Computed values

In4GaP2Sb3 (space group R3m), +1.6% biaxial strain in the (0001) plane
functional: PET-OMat-S (machine-learned potential)
E$_{strained}$ − E$_{unstrained}$: 4.245 meV/atom
half-trace of the in-plane stress tensor (compression negative): 1.334 GPa

AgScMg$_{4}$ (space group P4/mmm)
functional: HSE
remark: without LO-TO splitting
ω$_{max}$(Γ): 249 cm⁻¹

MgMoSe4 (space group P2/c)
functional: HSE
computed E$_{g}$: 0.00 eV

Al$_{5}$InAs$_{3}$Sb$_{3}$ (space group P3m1)
functional: PET-OMAD-S (machine-learned potential)
Hill-averaged shear modulus G$_{H}$: 29.10 GPa
modulus of elasticity (Hill average): 74.16 GPa
elastic stiffness constant C$_{11}$: 98.47 GPa
elastic stiffness constant C$_{12}$: 34.66 GPa
elastic stiffness constant C$_{13}$: 29.69 GPa
elastic stiffness constant C$_{33}$: 107.7 GPa